Computed values

ThTiO$_{4}$ (space group I4$_{1}$/a, No. 88) (gap: HSE06, wavelength: 589, thickness: 500) was studied in r²SCAN with independent particles and HSE06's gap, at 589 nm, where its refractive index at 589 nm, if that lies below the direct gap equals 2.15 and its birefringence at 589 nm, if that lies below the direct gap equals 0.075.

Within r2SCAN, Cd$_{2}$Cr$_{3}$IrSe$_{8}$ (space group P4$_{3}$32, No. 212) is found to have a density of 6.38 g/cm³, an energy above competing phases of 16 meV/atom and a cohesive energy of 3.59 eV/atom.

The (001) facet of Ba$_{2}$Bi (space group I4/mmm, No. 139) was studied in PBEsol, where its surface energy equals 0.34 J/m2.

Within r2SCAN, Al$_{5}$Si (space group Cmmm, No. 65) is found to have a bulk modulus of 92 GPa.

LaNi$_{2}$Al$_{3}$ (space group P6/mmm, No. 191) was studied in r2SCAN, where its root-mean-square Fermi velocity equals 5.01 10⁵ m/s, its plasma frequency along a equals 4.79 eV, its plasma frequency along b equals 4.79 eV and its plasma frequency along c equals 4.97 eV.

Tl$_{3}$O(BrO$_{4}$) (space group P2$_{1}$, No. 4) was studied in r2SCAN, where its volume equals 22.0 Å³/atom.

Within r²SCANh, ordered CdTe$_{0.5}$S$_{0.5}$ (space group P3m1, No. 156) is found to have a theoretical least direct gap of 0.99 eV, a theoretical band gap with spin-orbit coupling of 0.72 eV, a density of 5.33 g/cm³ and an energy above competing phases of 55 meV/atom.

Within r2SCAN, the $\mathrm{H_{i}}$ defect in Ti$_{12}$Co$_{14}$Al$_{33}$ (space group P4/mmm, No. 123) is found to have a binding energy of one added H atom of 1.15 eV, a volume that one added H atom takes up of -0.7 Å³ and a change of the cell's net moment with one H atom added of -1.65 μB.

Within r2SCAN, Na$_{3}$Ge$_{5}$SbO$_{14}$ (space group P321, No. 150) is found to have a formation energy of -1.84 eV/atom.

Within r²SCAN+rVV10, a neutral Se vacancy in Sc4Te4Se (space group C2/m) (Se-rich) is found to have a formation energy of 4.85 eV.

The $\mathrm{H_{i}}$ defect in Rh$_{2}$Ge$_{3}$Te$_{3}$ (space group R$\bar{3}$, No. 148) was studied in r²SCAN, against HSE06's band edges, where its defect's donor level, below the conduction-band bottom equals 0.51 eV, its defect's acceptor level, above the valence-band top equals 0.21 eV, its defect's deepest level, from the nearer band edge equals 0.21 eV and its formation energy of interstitial H⁺ at the valence-band top, from H2 gas equals 1.07 eV.

Within HSE06, NaSr$_{2}$(SO$_{4}$)(SeO$_{4}$)(OH) (space group P3$_{1}$21, No. 152) is found to have a theoretical least direct gap of 5.47 eV.

Within r2SCAN, Fe$_{7}$Co$_{8}$Te$_{2}$ (space group P4mm, No. 99) (remark: the magnetic order is undecided) is found to have a largest atomic moment of 3.12 μB, a magnetisation of 0.00 T, a size of the spin polarisation at Fermi level of 0.00 % and a lead of parallel spins over the best other order of -1 meV per magnetic atom.

The (10$\bar{1}$5) facet of K$_{2}$Br (space group P6$_{3}$/mmc, No. 194) was studied in r2SCAN, where its work function equals 2.16 eV.

Within a hydrogen-like model (on r²SCAN's band mass), the $\mathrm{H_{i}}$ defect in Ca$_{4}$SnSe$_{2}$S$_{3}$ (space group P4/nmm, No. 129) (remark: a hydrogen-like estimate) is found to have a defect's deepest level, from the nearer band edge of 0.00 eV and a defect's acceptor level, above the valence-band top of 0.00 eV.

Within r²SCANh, Ag$_{15}$CuTa$_{15}$NbO$_{48}$ (space group P1, No. 1) is found to have a theoretical band gap of 1.77 eV.

Within r²SCAN+rVV10, KCuSe (space group Pnma, No. 62) is found to have a net magnetic moment of 0.00 μB/atom.

The (01$\bar{1}$1) facet of Mg$_{2}$CdN$_{2}$ (space group P$\bar{3}$m1, No. 164) was studied in r²SCAN+rVV10, where its ionization energy equals 3.41 eV.

Within r2SCAN, the (10$\bar{1}$0) facet of KBa$_{3}$Sr$_{2}$Mn$_{6}$O$_{18}$ (space group P6$_{3}$/mcm, No. 193) is found to have a surface energy of 0.89 J/m2.

RhPd3Si2 (space group P-62m) was studied in r2SCAN, where its net magnetic moment equals 0.00 μB/atom.

Within r²SCAN+rVV10, the (110) facet of Al$_{23}$VTe$_{14}$S$_{22}$ (space group P1, No. 1) (remark: perhaps lowered by a distortion) is found to have a surface energy of 0.66 J/m2.

Within r2SCAN, ZnScInSnO6 (space group R3) is found to have a shear modulus of 70 GPa and a Young's modulus of 187 GPa.

Within HSE06+D3, Ag$_{2}$SiO$_{3}$ (space group Cmc2$_{1}$, No. 36) is found to have a net magnetic moment of 0.00 μB/atom.

Within r2SCAN, Y$_{2}$CF$_{2}$ (space group P$\bar{3}$m1, No. 164) is found to have a volume of 14.7 Å³/atom.

ordered In$_{0.5}$Ga$_{0.5}$F$_{3}$ (space group R$\bar{3}$, No. 148) was studied in HSE06, where its theoretical band gap equals 7.03 eV.

FeIr (space group Pm-3m) was studied in r2SCAN, where its energy of the cheapest swap of two unlike atoms equals 1.98 eV.

YSI (space group R3m, No. 160) was studied in HSE06+D3, where its theoretical band gap equals 3.59 eV.

Sc$_{3}$TlB$_{5}$ (space group R$\bar{3}$m, No. 166) was studied in r2SCAN, where its net magnetic moment equals 0.00 μB/atom.

Within r2SCAN, GdHf$_{3}$Ti$_{7}$AsO$_{24}$ (space group P1, No. 1) is found to have a density of 5.93 g/cm³, an energy above competing phases of 47 meV/atom and a cohesive energy of 6.79 eV/atom.

Th$_{2}$O$_{2}$S (space group P$\bar{3}$m1, No. 164) was studied in r2SCAN, where its volume equals 18.2 Å³/atom.

Within r2SCAN, Tb$_{2}$ScNi$_{2}$ (space group R$\bar{3}$, No. 148) is found to have a density of 7.65 g/cm³, an energy above competing phases of 20 meV/atom and a states at Fermi level of 0.87 per eV per atom.

Within r²SCAN, against HSE06's band edges, the $\mathrm{H_{i}}$ defect in Ga$_{27}$AsN$_{26}$ (space group F$\bar{4}$3m, No. 216) is found to have a defect's donor level, below the conduction-band bottom of 0.35 eV, a defect's acceptor level, above the valence-band top of 1.83 eV, a defect's deepest level, from the nearer band edge of 0.35 eV and a formation energy of interstitial H⁺ at the valence-band top of 0.61 eV.